Computed values

Within HSE06 hybrid DFT, Mg2Zn2Ta2O9 (magnesium zinc tantalum oxide) (P3c1) is found to have a theoretical bandgap energy of 5.4 eV.
AlSiSe (R-3m) was studied in r²SCAN+rVV10, where its atomic volume equals 23 Å^3/atom.
cubic double perovskite lead scandium antimonate was studied in HSE06 hybrid DFT, where its net spin moment equals 0.0 Bohr magnetons per atom.
KPb2SbTe4 (P63/mmc) was studied in r²SCAN+rVV10, where its ΔE_f equals -0.5 eV per atom.
Within r2SCAN meta-GGA, SnMoO4 (tin molybdenum oxide) (I41/a) is found to have a ΔE_f of -1.8 eV per atom.
Within r²SCAN with independent particles and HSE06's gap, at long wavelengths, cesium triborate (P212121) (gap: HSE06, wavelength: 589, thickness: 500) is found to have a zero-frequency IPA refractive index n(0) of 1.57 and a Δn(ω→0) in the IPA of 0.038. As measured, it has a size of the birefringence of 0.0587 (single crystal, at 1064 nm).
Within r2SCAN meta-GGA, ZrIBr (Pnma) is found to have a conduction-band density of states effective mass of 6.53 m_0, an electron effective mass in the lightest direction of 0.39 m_0, a maximum directional electron effective mass of 20 m_0, a splitting between the lowest and next conduction bands at the conduction band minimum of 0.11 eV, a hole DOS mass of 1.51 m_0 and a hole effective mass in the lightest direction of 0.85 m_0.
Within r2SCAN meta-GGA, zinc sulphide (P3m1) is found to have an electronic contribution to the dielectric constant of 5.42, a min ω_opt(Γ) of 14 cm^-1 and an ω_max(Γ) with LO–TO splitting of 343 cm^-1. Experiment gives ZnS (phase not stated) an electronic permittivity of 5.14 (298 K).
K2NaGaH6 (Fm-3m) was studied in r2SCAN meta-GGA, where its net spin moment equals 0.0 Bohr magnetons per atom.
Within anisotropic Eliashberg theory in r²SCAN, LiSc2Al (Fm-3m) is found to have a T_c (anisotropic Eliashberg, r2SCAN) of 0.0 K.
Within r²SCAN, for the best-conducting or the mean polarisation, intermetallic MgHgPb (I4mm) is found to have a lowest plasmon excitation energy (polarization-averaged or polarized along the best-conducting direction) of 10.67 eV.
tetragonal trisodium phosphate was studied in r2SCAN meta-GGA, where its electronic contribution to the dielectric constant equals 2.28, its lowest optical phonon frequency equals 38 cm^-1, its ω_max(Γ) with LO–TO splitting equals 1112 cm^-1 and its 1/ε_∞ − 1/ε_0 equals 0.293.
Within r²SCAN+rVV10, RbScS2 (rubidium scandium sulfide) (R-3m) is found to have a ρ of 3.37 g cm⁻³, a signed distance to the hull of all other phases (positive above) of -60 meV atom⁻¹ and a cohesive energy E_c of 4.82 eV per atom.
Ge2BrCl3 (P21/m) was studied in a switching path, where its ideal polarisation reversal field equals 0.0 MV/cm.
Within G0W0 with the Bethe-Salpeter equation (from r²SCAN), AlPO4 (C2221) is found to have a theoretical G0W0+BSE optical gap of 8.37 eV, a lowest zero-momentum exciton energy E_X (G0W0/BSE) of 8.37 eV and a theoretical excitonic binding energy entering the optical bandgap of 1.21 eV. Experimentally, AlPO4 (phase not stated) has an optical gap of 8.1 eV.
Within r²SCAN+rVV10, niobium dioxide chloride (Pnma) (remark: without LO-TO splitting) is found to have a highest phonon wavenumber at q = 0 (without LO–TO splitting) of 833 cm^-1.